{"formula": "Sr4Cu2O7", "sg": "P21/c", "xc": "r2SCAN", "electron effective mass me* along the b direction [m₀]": 2.1, "mn* at 6° to the bc-plane normal [m₀]": 3.1, "electron effective mass at 6° from the c axis [m₀]": 5.4}
{"formula": "Cl6KLiV", "sg": "C2", "xc": "r2SCAN+U+rVV10", "mn* at 2° to the bc-plane normal [m₀]": 4.6, "electron effective mass me* along the b direction [m₀]": 11, "electron effective mass at 2° from the c axis [m₀]": 50}
{"formula": "F6NaRbTe", "sg": "P312", "xc": "r2SCAN", "me* in the ab plane [m₀]": 1.6, "electron effective mass along c [m₀]": 1.6}
{"formula": "AlF6TlZn", "sg": "Imma", "xc": "r2SCAN", "electron effective mass along the a axis [m₀]": 0.72, "electron effective mass me* along the b direction [m₀]": 1.7, "electron effective mass along c [m₀]": 3.6}
{"formula": "AlCs2O10P3", "sg": "P21/c", "xc": "r2SCAN", "electron effective mass me* along the b direction [m₀]": 0.49, "mn* at 8° to the bc-plane normal [m₀]": 0.51, "electron effective mass at 8° from the c axis [m₀]": 0.56}
{"formula": "AcHoO3", "sg": "Pnma", "xc": "r2SCAN", "electron effective mass me* along the b direction [m₀]": 0.35, "electron effective mass along the a axis [m₀]": 0.37, "electron effective mass along c [m₀]": 0.38}
{"formula": "YO(OH)", "sg": "P21/m", "xc": "r2SCAN", "electron effective mass me* along the b direction [m₀]": 0.43, "mn* at 13° to the bc-plane normal [m₀]": 0.53, "electron effective mass at 13° from the c axis [m₀]": 0.65}
{"formula": "EuMg2Bi2", "sg": "P-3m1", "xc": "r2SCAN+rVV10", "me* in the ab plane [m₀]": 0.21, "electron effective mass along c [m₀]": 11}
{"formula": "Li4Pa3Se8", "sg": "R-3m", "xc": "r2SCAN+rVV10", "me* in the ab plane [m₀]": 35}
{"formula": "struvite-type TlMgPO4·6H2O", "xc": "r2SCAN+rVV10", "electron effective mass along c [m₀]": 0.83, "electron effective mass along the a axis [m₀]": 1.0, "electron effective mass me* along the b direction [m₀]": 1.6}
{"formula": "KO4SrV", "sg": "Pnma", "xc": "r2SCAN", "electron effective mass me* along the b direction [m₀]": 12, "electron effective mass along the a axis [m₀]": 13, "electron effective mass along c [m₀]": 18}
{"formula": "Gd2V2O7", "sg": "P-1", "xc": "r2SCAN+U", "electron effective mass along a direction 12° from [100] [m₀]": 4.1, "electron effective mass at 16° from c* [m₀]": 14, "effective electron mass at 9° to the b* axis [m₀]": 25}
{"formula": "Na4PoSe", "sg": "P4/mmm", "xc": "r2SCAN+rVV10", "me* in the ab plane [m₀]": 0.23, "electron effective mass along c [m₀]": 0.21}
{"formula": "B2Se4Sr", "sg": "P21/c", "xc": "r2SCAN", "electron effective mass at 7° from c* [m₀]": 2.1, "electron effective mass me* along the b direction [m₀]": 2.2, "electron effective mass along a direction 7° from [100] [m₀]": 3.3}
{"formula": "Ba4HfMn3O12", "sg": "R-3m", "xc": "r2SCAN+U", "me* in the ab plane [m₀]": 26}
{"formula": "O4TiV", "sg": "C2", "xc": "r2SCAN+U", "electron effective mass along c [m₀]": 1.4, "electron effective mass me* along the b direction [m₀]": 1.7, "conduction-band effective mass along the bc-plane normal [m₀]": 7.4}
{"formula": "AcF4H", "sg": "Cmcm", "xc": "r2SCAN", "electron effective mass me* along the b direction [m₀]": 0.54, "electron effective mass along c [m₀]": 0.61, "electron effective mass along the a axis [m₀]": 0.62}
{"formula": "Al2Se3", "sg": "I41md", "xc": "r2SCAN+rVV10", "me* in the ab plane [m₀]": 0.32, "electron effective mass along c [m₀]": 0.45}
{"formula": "CeCuSbH", "sg": "P3m1", "xc": "r2SCAN", "me* in the ab plane [m₀]": 4.0, "electron effective mass along c [m₀]": 3.0}
{"formula": "Ba3O8P2", "sg": "P21/c", "xc": "r2SCAN", "mn* at 26° to the bc-plane normal [m₀]": 0.53, "me* (6° from [10−1]) [m₀]": 0.58, "electron effective mass me* along the b direction [m₀]": 0.68}
{"formula": "Ba2N6P2Th", "sg": "R-3m", "xc": "r2SCAN", "me* in the ab plane [m₀]": 0.66, "electron effective mass along c [m₀]": 0.65}
{"formula": "AsBaBrSr", "sg": "R3m", "xc": "r2SCAN+rVV10", "me* in the ab plane [m₀]": 0.46, "electron effective mass along c [m₀]": 0.45}
{"formula": "N2OZr2", "sg": "P1", "xc": "r2SCAN", "electron effective mass at 38° from the c axis [m₀]": 0.66, "effective electron mass at 28° to the b* axis [m₀]": 0.74, "effective mass of electrons at an angle of 42° to the crystallographic b axis [m₀]": 0.77}
{"formula": "ordered Mg0.75Hg0.25S", "sg": "Pmn21", "xc": "r2SCAN", "electron effective mass along the a axis [m₀]": 0.27, "electron effective mass along c [m₀]": 0.31, "electron effective mass me* along the b direction [m₀]": 0.37}